crystal; symmetry; functional; result
C16H12CdN10O6; P-1; r2SCAN+rVV10 shifted to the HSE06 gap; "long-wavelength limit of the optical refractive index n∞ 1.86; high-frequency dielectric constant 3.47; index of refraction at 589 nm 1.96; Δn (long-wavelength limit) 0.662; Δn(589 nm) 0.829; absorption threshold for vertical transitions at α = 1 μm⁻¹ 3.18 eV"
C6H2O2F4; P21/c; r2SCAN+rVV10; "average QTAIM charge of C 0.63 e; average QTAIM charge of H 0.65 e; average QTAIM charge of O -1.19 e; average QTAIM charge of F -0.67 e"
2H-TaNaS2; -; r²SCAN; "magnitude of the Ta quadrupole coupling constant 590 MHz; highest Ta NQR frequency 126 MHz; Vzz(S) -1.07 ×10²¹ V/m²; S quadrupolar asymmetry parameter ηQ 0.00; magnitude of the S quadrupole coupling constant 1.80 MHz; highest S NQR frequency 0.899 MHz"
RuSc2Ge; P4/mmm; r²SCAN; "unscreened Drude plasma frequency ħω_p 4.75 eV; minimum Drude plasma frequency over polarization directions 3.94 eV; position of the lowest plasmon resonance 14.50 eV; quasi-static Q_LSPR (−ε1/ε2) at 633 nm 0.12; αs (opaque sample) 41 %; luminous transmittance of a 10 nm thick film 24 %"